Ta(NMe2)5 adsorbed on α-cristobalite SiO2(101) with 4.9 single silanols per nm², molecular adsorbate, areal density 0.61 nm⁻² by r2SCAN+rVV10 (remark: at best metastable, as a reacted form is lower in r2SCAN+rVV10) => shortest hydrogen bond (O-H···N, from the surface's H to the acceptor) 1.84 Å, largest change in Ta-N bond length on adsorption 0.071 Å, largest change in C-N bond length on adsorption 0.021 Å
SiMe3Cl adsorbed on hydroxylated hexagonal La2O3(0001), with 10.0 OH per nm², coverage 0.83 per nm², intact by r2SCAN+rVV10 (remark: one of several forms of this termination; the surface is metastable, as it has a lower form; at best metastable, as a reacted form is lower in r2SCAN+rVV10) => shortest hydrogen bond (O-H···Cl, from the surface's H to the acceptor) 2.46 Å, largest change in Si-Cl bond length on adsorption 0.029 Å
SiI4 adsorbed on hydroxylated anatase TiO2(001), with 4.7 terminal OH per nm², coverage 0.78 per nm², intact by r2SCAN+rVV10 (remark: the real surface's reconstruction is left out) => shortest hydrogen bond (O-H···I, from the surface's H to the acceptor) 2.61 Å, largest change in I-Si bond length on adsorption 0.023 Å
NO adsorbed on AlN(0001) with NH2 on 3/4 of the top Al atoms and NH3 on the remaining 1/4, molecular adsorbate, areal density 1.00 nm⁻² by r2SCAN+rVV10 (remark: the slab has an unscreened polarization field) => shortest hydrogen bond (N-H···N, from the surface's H to the acceptor) 2.39 Å, largest change in N-O bond length on adsorption 0.010 Å
H2S adsorption on OH- and H-covered Si(100)-2×1, one OH and one H per dimer, all OH on the same side of the row, molecular adsorbate, areal density 0.85 nm⁻² by r2SCAN+rVV10 => shortest hydrogen bond (S-H···O, from the adsorbate's H to the acceptor) 1.96 Å, largest change in S-H bond length on adsorption 0.015 Å
HNMe2 adsorbed on hydroxylated α-Al2O3(0001), with 15.3 bridging OH per nm², molecular adsorbate, areal density 0.73 nm⁻² by r2SCAN+rVV10 => shortest hydrogen bond (O-H···N, from the surface's H to the acceptor) 1.89 Å
Hf(NMe2)4 adsorbed on β-Si3N4(0001) with 6.0 NH2 and 6.0 NH per nm², coverage 0.67 per nm², intact by r2SCAN+rVV10 => shortest hydrogen bond (N-H···N, from the surface's H to the acceptor) 2.31 Å, largest change in Hf-N bond length on adsorption 0.013 Å
Sn(NMe2)4 adsorbed on 4H-SiC(0001), with one OH on each top Si atom, molecular adsorbate, areal density 1.02 nm⁻² by r2SCAN+rVV10 (remark: an idealized termination) => shortest hydrogen bond (O-H···N, from the surface's H to the acceptor) 1.90 Å, largest change in Sn-N bond length on adsorption 0.037 Å, largest change in C-N bond length on adsorption 0.016 Å, largest change in C-H bond length on adsorption -0.014 Å
EtOH adsorbed on GaN(0001), with NH2 on three in four of the top Ga atoms and NH3 on the rest, coverage 0.95 per nm², intact by r2SCAN+rVV10 (remark: the slab has an unscreened polarization field) => shortest hydrogen bond (O-H···N, from the adsorbate's H to the acceptor) 1.82 Å, largest change in O-H bond length on adsorption 0.028 Å
WCl5 adsorbed on TiN(111), with a full layer of O in the places of the next N, and H on one O in three, coverage 1.08 per nm², intact by r2SCAN+rVV10 (remark: an idealized termination) => shortest hydrogen bond (O-H···Cl, from the surface's H to the acceptor) 2.01 Å, largest change in W-Cl bond length on adsorption 0.099 Å
benzaldehyde adsorbed on amorphous Si2N2O with 1.7 NH2, 3.4 OH and 3.4 NH per nm², molecular adsorbate, areal density 0.85 nm⁻² by r2SCAN+rVV10 (remark: one small patch, and a learned potential made the glass; the surface is metastable, as it has a lower form) => shortest hydrogen bond (O-H···O, from the surface's H to the acceptor) 1.89 Å, largest change in C-C bond length on adsorption -0.015 Å, largest change in C-O bond length on adsorption 0.012 Å
Ta(NtBu)(NEt2)3 adsorbed on amorphous HfO2 with 6.7 OH per nm², coverage 0.42 per nm², intact by r2SCAN+rVV10 (remark: one small patch, and a learned potential made the glass; at best metastable, as a reacted form is lower in r2SCAN+rVV10) => shortest hydrogen bond (O-H···N, from the surface's H to the acceptor) 1.96 Å, largest change in Ta-N bond length on adsorption 0.053 Å, largest change in C-N bond length on adsorption 0.011 Å